At the r²SCAN level, monoclinic Co3Ni2Pt2 (C2/m) shows a Co–Co nearest-neighbor distance of 2.52 Å, a Ni–Ni nearest-neighbor distance of 2.54 Å and a minimum nickel–platinum bond distance d_min of 2.54 Å.
At the r²SCAN level, Zr3NiN (Cmcm) shows a ⟨V_Bader⟩(Zr) of 15.4 Å3, a ⟨V_Bader⟩(Ni) of 22.0 Å3 and a ⟨V_Bader⟩(N) of 12.5 Å3.
According to r²SCAN+U+rVV10, monoclinic KCaFeCl5 (C2/c) has a separation of the two highest valence bands in the VBM spin channel of 0.00 eV.
At the r²SCAN level, Ti2Co2Ir2ZnGa (P-4m2) shows a bulk modulus B of 204 GPa.
According to r²SCAN, monoclinic La2Mo2Ge2C (C2/m) has a 11 component of the elastic stiffness tensor in Voigt notation of 220 GPa, a 12 component of the elastic stiffness tensor in Voigt notation of 100 GPa, a 13 component of the elastic stiffness tensor in Voigt notation of 44.8 GPa, a 22 component of the elastic stiffness tensor in Voigt notation of 168 GPa, a 23 component of the elastic stiffness tensor in Voigt notation of 75.1 GPa and a 33 component of the elastic stiffness tensor in Voigt notation of 174 GPa.
At the r²SCAN level, CaCuScSe3 (Cmcm) shows a hole eff. mass (a direction) of 0.53 m₀, a hole effective mass along [001] of 0.66 m₀ and an effective hole mass parallel to b of 2.0 m₀.
At the r²SCAN level, orthorhombic SrZn3 (Pnma) shows a N_4d(E_F) of Sr in states/(eV·Sr atom) of 0.85 and a N_3d(E_F) of Zn in states/(eV·Zn atom) of 0.006.
According to r²SCAN, tetragonal ScRhIn5 (P4/mmm) has an atomic volume of 21.8 Å^3/atom.
According to r²SCAN, hexagonal MgTiB4 (P6/mmm) has a B–B nearest-neighbor distance of 1.75 Å, a minimum titanium–boron bond distance d_min of 2.37 Å and a minimum magnesium–boron bond distance d_min of 2.52 Å.
According to HSE, Ni2Se3 (P-31c) has a calculated energy band gap of 0.00 eV.
According to r²SCAN+rVV10, monoclinic Pt2Te3S (C2/m) has a DOS(E_F) of 0.20 per eV per atom.
According to r²SCAN+rVV10, orthorhombic Ba2HfS4 (Pnma) has a ⟨V_Bader⟩(Ba) of 27.9 Å3, a ⟨V_Bader⟩(Hf) of 14.4 Å3 and a ⟨V_Bader⟩(S) of 33.5 Å3.
At the r²SCAN level, orthorhombic Mn2Ga (Pnma) shows an atomic volume of 14.4 Å^3/atom.
At the r²SCAN+U level, Zn2FeV3O8 (R-3m) shows an average QTAIM charge of Zn of 1.34 e, an average QTAIM charge of Fe of 1.88 e, an average QTAIM charge of V of 1.95 e and an average QTAIM charge of O of -1.30 e.
According to r²SCAN, Y3GaO (Cmcm) has a 44 component of the elastic stiffness tensor in Voigt notation of 56.6 GPa, a 55 component of the elastic stiffness tensor in Voigt notation of 63.5 GPa and a 66 component of the elastic stiffness tensor in Voigt notation of 70.4 GPa.
At the r²SCAN level, tetragonal Sr2TaIr4Ge3 (P-4m2) shows an average QTAIM charge of Sr of 1.39 e, an average QTAIM charge of Ta of 1.36 e, an average QTAIM charge of Ir of -1.18 e and an average QTAIM charge of Ge of 0.19 e.
At the r²SCAN level, rhombohedral SrNi2Cu (R3m) shows a ⟨V_Bader⟩(Sr) of 20.4 Å3, a ⟨V_Bader⟩(Ni) of 18.1 Å3 and a ⟨V_Bader⟩(Cu) of 17.4 Å3.
According to r²SCAN, monoclinic Fe3Al2B2 (P2/m) has a 46 component of the elastic stiffness tensor in Voigt notation of 5.1 GPa.
At the r²SCAN level, tetragonal Ca2Cu3InGa4 (P-4m2) shows a 3d orbital population per Cu atom (occupied states) of 9.7, a mean energy of the filled copper 3d states measured from the Fermi level of -3.28 eV, a 5s orbital population per In atom (occupied states) of 1.0, a mean energy of the filled indium 5s states measured from the Fermi level of -6.35 eV, a 5p orbital population per In atom (occupied states) of 2.4 and a mean energy of the filled indium 5p states measured from the Fermi level of -3.60 eV.
According to r²SCAN+rVV10, monoclinic RbAuH2F8 (C2/m) has a m_e* of 8.40 m₀.
According to r²SCAN, tetragonal Hf2TaSn (P4/mmm) has an unscreened plasma energy of the conduction electrons of 3.93 eV, a first (lowest) plasmon energy of 18.36 eV, a solar energy absorption of an opaque layer of 47 %, a luminous transmittance of a 10 nm thick film of 26 %, a hyperbolic bandwidth of 0.00 eV and a mean interband ε″ (800–2500 nm) of 29.
According to r²SCAN, orthorhombic TiPd4Au (Cmme) has a Ti-site V_zz of 1.43 ×10²¹ V/m², a quadrupole asymmetry parameter for titanium of 0.02, an unsigned quadrupole coupling constant (QCC) of Ti of 8.54 MHz and a maximum titanium nuclear quadrupole resonance (NQR) frequency of 1.83 MHz.
At the r²SCAN level, Ba8In3 (P-1) shows a DOS(E_F) of 0.39 per eV per atom.
According to r²SCAN+rVV10, tetragonal Sr4SnS5 (I4) has a VB1–VB2 splitting of 1.40 eV.